DFT results

Compound & Case & Theory & Remark & top-interface CBO shift from the stoichiometric-interface value [eV] \\
\hline
a shorted capacitor of polar (Pca21) Hf0.5Zr0.5O2 (001) between Ti-ended TiN(111) electrodes & 8 cation planes thick, ordered alloy, rock-salt TiN strained to fit the film, abrupt single-domain model, polarization counted from cubic fluorite, with 1/2 O removed and 1/2 F added for each outermost cation at its top interface, polarized away from the top interface & RPBE on r²SCAN+rVV10 geometries & not checked against measurements; the film became distorted at an interface; the reference film became distorted at an interface & 0.00 \\
short-circuited Pt/o-Hf₀.₅Zr₀.₅O₂/Pt heterostructure (polar Pca2_1 phase, all layers (111)-oriented) & 6 cation planes thick, ordered alloy, fcc Pt strained to fit the film, abrupt single-domain model, polarization counted from cubic fluorite, with 1 O added for each outermost cation at its top interface, polarized away from the top interface & TASK on r²SCAN+rVV10 geometries & not checked against measurements; an electrode reconstructed; an electrode reconstructed in the reference capacitor & 0.75 \\
short-circuited metal-insulator-metal stack (metal: Mo(110), insulator: wurtzite Al₀.₆₇Sc₀.₃₃N(0001)) & 8 cation planes thick, ordered alloy with zigzag chains of the rarer cation, bcc Mo strained to fit the film, abrupt single-domain model, with Hf in place of all the outermost cations at its top interface, polarized toward the top interface & RPBE on r²SCAN+rVV10 geometries & not checked against measurements & -0.42 \\
short-circuited TiN(111)/HfO₂(001)/TiN(111) capacitor with a polar Pca2_1 film and Ti-terminated electrodes & 8 cation planes thick, rock-salt TiN strained to fit the film, abrupt single-domain model, polarization counted from cubic fluorite, with 1 O added for each outermost cation at its top interface, polarized away from the top interface & LDA on r²SCAN+rVV10 geometries & not checked against measurements & 0.39 \\
short-circuited Mo(110)/Pca2_1-HfO₂(001)/Mo(110) heterostructure & 8 cation planes thick, bcc Mo strained to fit the film, abrupt single-domain model, polarization counted from cubic fluorite, with 1/2 N added for each outermost cation at its top interface, polarized toward the top interface & r²SCAN+rVV10 & not checked against measurements & -0.53 \\
short-circuited Mo(110)/Pca2_1-Hf₀.₅Zr₀.₅O₂(001)/Mo(110) heterostructure & 8 cation planes thick, ordered alloy, bcc Mo strained to fit the film, single domain, polarization counted from cubic fluorite, with Ge in place of all the outermost cations at its top interface, polarized away from the top interface & PBEsol on r²SCAN+rVV10 geometries & not checked against measurements; an interface reacted; the film became distorted at an interface & 1.05 \\